DFT results

PBEsol gives LaAg2Zn (space group R-3m, No. 166) an electron-phonon resistivity at 300 K of 37.5 μΩ·cm. PBEsol gives BaAl2Zn2 (space group I4/mmm, No. 139) an electron-phonon resistivity at 300 K of 18.0 μΩ·cm. PBEsol predicts that La3Te2S (space group P-3m1, No. 164) (under 2 GPa) has an electron-phonon resistivity at 300 K of 31.6 μΩ·cm. PBEsol gives WMoRhCu (space group Pmmm, No. 47) an electron-phonon resistivity at 300 K of 30.2 μΩ·cm. PBEsol gives CaRu2SiGe (space group I4mm, No. 107) an electron-phonon resistivity at 300 K of 25.2 μΩ·cm. r2SCAN predicts that SrCuIrGe2 (space group I-4m2, No. 119) has an electron-phonon resistivity at 300 K of 26.0 μΩ·cm. r2SCAN gives WRuIr2 (space group Amm2) an electron-phonon resistivity at 300 K of 12.4 μΩ·cm. r2SCAN gives TiPtAuCu (space group I-4m2, No. 119) (remark: doubtful) an electron-phonon resistivity at 300 K of 40.8 μΩ·cm.